Computed values

According to GFN1-xTB (tight binding), gallium on the silicon site (next to 4 Si) in trigonal SiGe2 (No. 156) (25% Ga) has a computed gap between filled and empty levels of 0.000 eV. At the HSE06@PBE level, a neutral vacant selenium site (next to 3 Ga) in trigonal InGaSeTe (No. 156) (32-atom cell) (remark: doubtful: the step to a band edge, which was taken from another method's bands, may not hold here) shows a computed gap between filled and empty levels of 0.120 eV. According to HSE06@PBE, carbon on the nitrogen site (4-fold site) in orthorhombic LiGe2N3 (No. 36) (1 in 18) has a computed gap between filled and empty levels of 2.014 eV, a net spin moment of the cell of 1 μB and a largest spin moment on one atom of 0.233 μB. According to LDA, trigonal Ga3P2Sb (No. 156) has a computed gap between filled and empty levels of 0.000 eV. At the PBE+D3 level, phosphorus on the selenium site (site 2 of 2) in trigonal Sn2S3Se (No. 156) (25% P) shows a computed gap between filled and empty levels of 0.000 eV. At the rev-vdW-DF2 level, arsenic on the tellurium site (site 2 of 7) in trigonal GeBi2Sb2Te7 (No. 156) (1 in 21) shows a computed gap between filled and empty levels of 0.000 eV. According to PBE0, magnesium on the gallium site in β-HGaO2 (1 in 8) has a computed gap between filled and empty levels of 0.000 eV, a net spin moment of the cell of 1 μB and a largest spin moment on one atom of 0.364 μB. According to r²SCAN, In7As6Sb (R3m) has a computed gap between filled and empty levels of 0.000 eV. At the r²SCAN level, monoclinic B4AlNSb4 (No. 8) shows a computed gap between filled and empty levels of 0.000 eV. At the HSE06@PBE level, nitrogen on the oxygen site (site 2 of 4) in monoclinic GeSi3O8 (No. 5) (6.25% N) shows a computed gap between filled and empty levels of 3.067 eV, a net spin moment of the cell of 1 μB and a largest spin moment on one atom of 0.296 μB. At the PBE0 level, a neutral vacant germanium site (site 1 of 2) in monoclinic Ge3Si3N8 (No. 5) (28-atom cell) shows a computed gap between filled and empty levels of 2.103 eV, a net spin moment of the cell of 4 μB and a largest spin moment on one atom of 0.526 μB. According to LDA, sulfur on the antimony site (next to 2 Al, 1 Ga and 1 In) in monoclinic InGaAl2As2Sb2 (No. 6) (under +1.2% of biaxial strain in the (001) plane (on the ordered crystal's own axes), 25% S) has a computed gap between filled and empty levels of 0.000 eV. At the GGA-PBE level, a neutral indium self-interstitial in trigonal GaIn2AsSb2 (No. 156) (24-atom cell) shows a computed gap between filled and empty levels of 0.000 eV. At the r²SCAN level, arsenic on the sulfur site in orthorhombic dicopper sulfide (No. 63) (1 in 8) shows a computed gap between filled and empty levels of 0.000 eV. According to HSE06+D3(BJ), Si substituting for Sb in a sheet of BiSbSe2Te (1 in 7) has a computed gap between filled and empty levels of 0.554 eV, a net spin moment of the cell of 1 μB and a largest spin moment on one atom of 0.170 μB. At the GGA-PBEsol level, P substituting for Sb in zinc-blende GaSb (F-43m) (1 in 16) shows a computed gap between filled and empty levels of 0.043 eV.